Calculated properties

## rhombohedral As2In7P5 (R3m, No. 160)
DFT (r2SCAN) results
mean electron effective mass: 0.05 electron masses

## cubic ordered KTa0.75Nb0.25O3 (Im-3m, No. 229)
vdW-DF2 results
mean electron effective mass: 0.44 electron masses

## NaLiAu2Pb2Te4 (P2)
DFT (PBEsol) results
remark: doubtful
mean electron effective mass: 0.26 electron masses

## orthorhombic AuCsO (Cmcm, No. 63)
DFT (r2SCAN) results
mean electron effective mass: 0.93 electron masses